L21 ScNi2Ga by r2SCAN (remark: not checked against measurements) => combined area of the spin-up and spin-down Fermi surfaces 35.1 Å⁻², Fermi velocity averaged over the Fermi surface 5.16 ×10⁵ m/s, Fermi-level DOS per atom 0.577 states/(eV atom)
atomic I adsorbed on Ni/Si-terminated NiSi(010) (axes b < a < c) by optB88-vdW//rev-vdW-DF2 (remark: the same calculation in rev-vdW-DF2 missed its lab check) => energy of adsorption (negative = exothermic) -2.66 eV, ΔE_form (ref. HI(g) and H2(g)) -1.58 eV
the gas-phase dissociative ionization e⁻ + FeI2(CO)4 → FeI(CO)4 + I⁺ + 2 e⁻ by ωB97M-V//ωB97X-D3(BJ) (remark: not checked against measurements; includes a large, rough spin-orbit shift) => thermodynamic energy threshold E_thr at 0 K 12.04 eV
an isolated pair of neutral Al and As atoms, lowest electronic state found, head-on collision, by centre-of-mass energy by scalar-relativistic CCSD(T) (remark: not checked against measurements) => apsis of the collision at 1 eV 1.761 Å, apsis of the collision at 3 eV 1.657 Å, apsis of the collision at 10 eV 1.459 Å, apsis of the collision at 30 eV 1.206 Å, apsis of the collision at 100 eV 0.913 Å, apsis of the collision at 300 eV 0.693 Å
amorphous In-Zn oxide (In:Zn = 1:2), Zn atom (neighbours O at 1.92, 1.96 and 2.06 Å; H at 1.63 Å; nearest metal Zn at 2.91 Å; 1.63 Å from the defect) at interstitial H (charge -1; as H on metal; nearest metals Zn at 1.6 Å, Zn at 1.8 Å, Zn at 2.3 Å, Zn at 3.1 Å and In at 3.3 Å) by HSE06 ΔSCF on r²SCAN geometries (remark: not checked against measurements; a learned potential made the glass; usually not the lowest form at this charge; includes a lasting rearrangement of the glass; without the cell's charged background, about 0.2 eV higher per unit of positive charge) => Zn 2p XPS binding energy shift vs. the mean over Zn atoms in the defect-free film -0.11 eV
interstitial boron at the (112)/[1-10] symmetric tilt boundary in MoSi2 (C11b structure), 1 solute atom per 0.82 nm² by PBEsol (remark: not checked against measurements) => segregation energy at the most stable site, relative to an interstitial site in bulk MoSi2 (negative = favourable) -1.81 eV
amorphous HfO2 with 6.7 OH per nm², reaction O-[C4H12NSi]* + MoCl5 → O-MoCl4* + [C4H12NSi]Cl at a full inhibitor layer of bis(dimethylamino)dimethylsilane (bound by SiMe2(NMe2)2 + H* → SiC4H12N* + C2H7N; 1.7 per nm²), 1.19 nm² cell, gas at 10 Pa by transition-state theory on r²SCAN+rVV10 (remark: not checked against measurements; an unconfirmed saddle; one patch of a glass that a learned potential made; other bonds change too; with estimated vibrations) => log10(r_net / s⁻¹) per site at 250 °C, competing reactions neglected -0.9, log10(r_net / s⁻¹) per site at 400 °C, competing reactions neglected -1.0, log10(r_net / s⁻¹) per site at 550 °C, competing reactions neglected -1.1
Mo(O)HCl → MoOCl + H (gas phase) by PBE0-D3(BJ)//ωB97X-D3(BJ) (remark: not checked against measurements) => BDE(0 K) 2.81 eV